First-principles data

We ran r2SCAN + transition-state theory with r2SCAN vibrations on an adatom of silicon on the FeB-type HfSi(110) surface terminated by both Hf and Si atoms (ideal bulk-truncated surface) (remark: this method missed its lab check on pure metals' adatoms; another, rearranged cut of this plane is lower; this ideal face wouldn't be stable in equilibrium) and found that its log₁₀(D∥ / cm² s⁻¹) of the defect at 300 °C, parallel to [001] is -14.3.

When electron attachment to an isolated MgCl(OH) molecule with dissociation into neutral MgCl and the OH⁻ anion is calculated with r2SCAN-D4//ωB97X-D3(BJ) (remark: not checked against measurements), the thermochemical threshold at 0 K is 2.83 eV.

When an O atom (in CO; bonded to C) of reacted tricarbonyl(1,3-cyclohexadiene)ruthenium (split into C8H8O2Ru (on Mo and O) and CO (on Mo)) on O-covered Mo(110) (0.50 ML, threefold sites, 2×1) (0.89 nm⁻² coverage) is calculated with r2SCAN+rVV10 (remark: other products may be lower), the O-C bond distance is 1.17 angstrom and the perpendicular height above the outermost heavy atom of the adsorbate-free substrate is 1.7 angstrom.

We ran rev-vdW-DF2 on a WS₂ monolayer on a polar CuGaP₂Se₆ monolayer (2×2-on-1×1 interface, polar layer strained to the common lattice, with both its dipole and its Cu side facing away from WS₂) (remark: not checked against measurements) and found that its interlayer adhesion energy is 17.34 meV/Å^2, its interlayer distance between facing atomic planes is 3.360 angstrom and its voltage of the top-side vacuum with respect to the bottom-side vacuum is -0.350 V.

When the gas-phase DEA reaction AlClBr₂ + e⁻ → AlClBr⁻ + Br is calculated with CCSD(T)//ωB97X-D3(BJ) (remark: not checked against measurements), the thermochemical threshold at 0 K is 1.79 eV.

We ran r2SCAN+rVV10 on a shorted capacitor of polar (Pca21) HfO2 (111) between Ru(0001) electrodes (6 cation planes thick, hcp Ru strained to fit the film, abrupt single-domain model, polarization counted from cubic fluorite, at the interface that the polarization points toward) (remark: not checked against measurements) and found that its number of contacts per unit area between film O and electrode Ru atoms is 6.7 per nm², its minimum O(film)–Ru(electrode) interatomic distance d_min is 2.05 angstrom, its mean interfacial bond length between film O and electrode Ru is 2.09 angstrom, its number of contacts per unit area between film Hf and electrode Ru atoms is 31.2 per nm², its minimum Hf(film)–Ru(electrode) interatomic distance d_min is 2.96 angstrom and its mean interfacial bond length between film Hf and electrode Ru is 3.35 angstrom.

We ran PBEsol on rescaled r2SCAN geometries on a pair of substitutional silver (replacing copper) and interstitial hydrogen atoms in Cu (space group Fm3̄m) (supercell with 108 lattice sites) (remark: not checked against measurements) and found that its binding energy (most stable structure identified, positive for attraction and negative for repulsion) is 0.014 eV.

When Sc_Ti in anatase (TiO₂) (charge state -1) is calculated with r2SCAN, the average Bader charge of 4 O atoms 2.0 Å from the defect center is -1.18 e, the average Bader charge of 2 O atoms 2.1 Å from the defect center is -1.19 e, the average Bader charge of 4 Ti atoms 3.1 Å from the defect center is 2.32 e, the average Bader charge of 4 Ti atoms 3.8 Å from the defect center is 2.32 e and the Bader atomic charge at a single O site (distance to defect centre: 3.9 Å) is -1.17 e.

We ran r2SCAN on an O atom (neighbours In at 2.09 Å (which has 5 O), In at 2.11 Å (5 O), In at 2.15 Å (5 O); 1.93 Å from the defect) at an O vacancy (charge +2; the missing O was bonded to 4 In; nearest metals In at 2.1 Å, In at 2.4 Å, In at 2.5 Å, In at 2.6 Å and Zn at 3.7 Å) in amorphous In-Ga-Zn-O (In:Ga:Zn = 5:1:3) (remark: not checked against measurements; a learned potential made the glass; without the cell's charged background, about 0.2 eV higher per unit of positive charge; with the core hole its sign may differ) and found that its initial-state O 1s core-level binding energy shift relative to the O average in the defect-free film is 0.25 eV and its initial-state O 1s core-level shift (CLS) from the same atom's binding energy in the pristine structure is 0.77 eV.

When an isolated pair of neutral Tc atoms (lowest electronic state found, head-on collision, by centre-of-mass energy) is calculated with scalar-relativistic PBE0 (remark: not checked against measurements), the distance of closest approach r0 at E = 1 eV is 1.627 angstrom, the distance of closest approach r0 at E = 3 eV is 1.575 angstrom, the distance of closest approach r0 at E = 10 eV is 1.468 angstrom, the distance of closest approach r0 at E = 30 eV is 1.318 angstrom, the distance of closest approach r0 at E = 100 eV is 1.108 angstrom and the distance of closest approach r0 at E = 300 eV is 0.902 angstrom.

When BN* dissociation to B* and N* on the Si-terminated CoSi₂(111) surface is calculated with optB88-vdW//rev-vdW-DF2 (remark: not checked against measurements; the surface itself rearranges), the ΔE of reaction with adsorbates at infinite separation is 1.65 eV.

When Cl_Se at the (111) CTB in ZnSe (space group F4̄3m) (twinned by rotation, not reflection, net charge +1) is calculated with r2SCAN, the Q_Bader(Cl), site nearest the fault plane is -0.68 e, the nearest-neighbour distance of Cl at the site closest to the fault plane is 2.628 angstrom, the Bader charge on Cl in the bulk-like region far from the fault is -0.68 e and the dNN(Cl) far from the fault is 2.629 angstrom.